According to WC, TiIrAl<sub>3</sub> (P3m1) has a theoretical band gap of 0.00 eV.
At the GGA-PBEsol level, Y<sub>2</sub>Rh<sub>2</sub>In (Immm) shows an average volume per atom of 20.7 Å3/atom.
According to BLYP, B4 magnesium selenide has a lowest zone-centre optic mode frequency (negative when imaginary) of 74.42 1/cm.
According to HSE, Ga<sub>2</sub>MoWO<sub>8</sub>F<sub>2</sub> (P-4m2) has a theoretical minimum direct energy gap of 4.926 eV.
According to GGA-PBEsol, ScInAl<sub>2</sub>N<sub>4</sub> (P-4m2) (-1.2% biaxial strain in the (100) plane) has a lowest zone-centre optic mode frequency (negative when imaginary) of 113.9 1/cm, a Tr(κ<sub>L</sub>)/3 at 300 K of 59.82 W m⁻¹ K⁻¹, a 300 K lattice thermal conductivity (LTC) transverse to the c axis of 78.19 W m⁻¹ K⁻¹, a c-axis κ<sub>lat</sub> at 300 K of 23.08 W m⁻¹ K⁻¹ and an average κ<sub>L</sub> at 300 K (isotopically pure) of 60.04 W m⁻¹ K⁻¹.
According to HSE06+D3, boron iodide (P6<sub>3</sub>/m) (at 8 GPa) has a theoretical minimum direct energy gap of 2.593 eV.
According to revTPSS, inverse Heusler Fe<sub>2</sub>CoGa has a formation energy of -0.21 eV/atom.
According to WC, Ti2V3Ni (R-3m) has a N(E) within ~0.2 eV of E<sub>F</sub> of 0.967 states/eV per atom.
According to AM05, Cd<sub>2</sub>HgZnS<sub>4</sub> (P3m1) has a lowest zone-centre optic mode frequency (negative when imaginary) of 27.08 1/cm.
According to MACE-MPA-0 (machine-learned potential), Ca<sub>2</sub>HgPb (Fm-3m) (on the lattice of Ca2HgGe) has a lowest zone-centre optic mode frequency (negative when imaginary) of 72.38 1/cm.
According to PET-MAD-S 1.6 (machine-learned potential), InGa4AlP6 (P3m1) has a lowest zone-centre optic mode frequency (negative when imaginary) of 42.92 1/cm, a Tr(κ<sub>L</sub>)/3 at 300 K of 38.40 W m⁻¹ K⁻¹, a 300 K lattice thermal conductivity (LTC) transverse to the c axis of 45.12 W m⁻¹ K⁻¹, a c-axis κ<sub>lat</sub> at 300 K of 24.97 W m⁻¹ K⁻¹ and an average κ<sub>L</sub> at 300 K (isotopically pure) of 39.53 W m⁻¹ K⁻¹.
Experiment gives unstrained IrO2 (rutile, P42/mnm) a band gap of 0 eV (metallic, no gap). At the HSE level, IrO2 (P42/mnm) (+2% uniaxial strain along [100], other dimensions held) shows a theoretical band gap of 0.00 eV.
According to HSE, CaMg<sub>2</sub>S<sub>3</sub> (Immm) has a theoretical band gap of 4.11 eV.
According to PET-MAD-S 1.6 (machine-learned potential), Mg<sub>2</sub>Cd<sub>3</sub>SSe<sub>4</sub> (Imm2) has a formation energy of -1.06 eV/atom.
According to GGA-PBEsol, TaV<sub>2</sub>Mo<sub>5</sub> (I4/mmm) has a bulk elastic modulus of 252 GPa.
According to r²SCAN, MgHg4S3Te2 (I-4m2) has a lowest zone-centre optic mode frequency (negative when imaginary) of 18.16 1/cm.